* InTaAs2Cl2 (Pm), +0.8% biaxial strain in the (001) plane: optB88-vdW ΔE vs. the undeformed cell 0.571 meV per atom, mean biaxial stress (tension positive) 0.380 GPa
* cubic Hg4SeTe3 (P-43m, cubic), -2.4% [111] uniaxial strain: SevenNet-0+D3(BJ) (machine-learned potential) ΔE vs. the undeformed cell -6.549 meV per atom, uniaxial stress (tension positive) -0.350 GPa